r2SCAN molecular dynamics predicts that one impact of a neutral 35 eV Ar atom on Si(100)-(2×1), with one F on each dimer atom (incident along the normal, aimed at a point 0.1 Å from the highest Si atom, on a line that passes 0.59 Å from F 1.5 Å above the top and 0.10 Å from Si at the top, slab at 0 K, depths below the host's highest atom, negative above it) (remark: one trajectory, not a mean) has a kinetic energy of the projectile at t = 1 fs of 35.01 eV, a kinetic energy of the projectile at t = 6 fs of 34.88 eV, a kinetic energy of the projectile at t = 11 fs of 33.12 eV, a kinetic energy of the projectile at t = 16.4 fs of 22.82 eV, a kinetic energy of the projectile at t = 19 fs of 16.35 eV and a kinetic energy of the projectile at t = 23.9 fs of 10.70 eV.